Calculated properties

compound  symmetry  method  K_0 [GPa]
Sr3Pd2Sb3  Cmcm  r²SCAN  57
HgIn4P4S  R3m  r²SCAN  66
MnRh7Se36Cl24  P1  r2SCAN+rVV10  17
InOsO4  P2_1/c  r²SCAN  213
CdHfO3  R-3  r²SCAN  157
TiTe4  P4/mcc  r2SCAN+rVV10  34
Zn4Sn3RuP16O48  P1  r²SCAN  43
AgMg2GaSe4  I-42m  r2SCAN+rVV10  55
Mo2NiSb  C2/m  r²SCAN  193
CaGa2Sb2O7  R32  r²SCAN  61
Ti4VSi3  P-31m  r²SCAN  157
Ba24Sn7RuO40  C2  r²SCAN  45